crystal	symmetry	method	remark	result
CaBiS₂Br	C2/m, No. 12	LDA	-	hole effective mass mh* harmonically averaged over directions 2.420 m0
ordered Y₂Se₁.₅S₀.₅Te	C2, No. 5	GGA-PBEsol	-	hole effective mass mh* harmonically averaged over directions 0.326 m0; G_Hill 22.76 GPa; VRH Young's modulus 58.06 GPa; largest normal-mode wavenumber at the simulation cell's Brillouin-zone center 265.0 cm-1; energy relative to the composition-weighted average of Y₂Se₂Te and Y₂S₂Te in their Immm forms 3.746 meV/atom; Poisson's ratio (Voigt–Reuss–Hill average) 0.275
KNaCdTe2	I-4m2	r²SCAN	-	hole effective mass mh* harmonically averaged over directions 0.591 m0
La2Sc3In2N7	R3m	r2SCAN+D3(BJ)+SOC	-	hole effective mass mh* harmonically averaged over directions 0.785 m0
half-Heusler TaIrGe	-	WC	-	hole effective mass mh* harmonically averaged over directions 0.661 m0
Rb3NbO4	Imm2	AM05	-	hole effective mass mh* harmonically averaged over directions 3.863 m0
KZnSO₄F	C2/c, No. 15	BEEF-vdW	doubtful	hole effective mass mh* harmonically averaged over directions 3.876 m0
Ba₂CaF₆	Immm, No. 71	optB88-vdW	doubtful	hole effective mass mh* harmonically averaged over directions 5.279 m0
ordered Hf₀.₈Zr₀.₂SSe	P3m1, No. 156	MS-PBEl	-	hole effective mass mh* harmonically averaged over directions 0.274 m0
HfNb3S6	R-3	mTASK	-	hole effective mass mh* harmonically averaged over directions 6.329 m0
half-Heusler HfPtGe	F4̄3m, No. 216	LDA	-	hole effective mass mh* harmonically averaged over directions 0.300 m0
Na₈Se₃O	Pm3̄m, No. 221	r²SCAN	doubtful	hole effective mass mh* harmonically averaged over directions 1.389 m0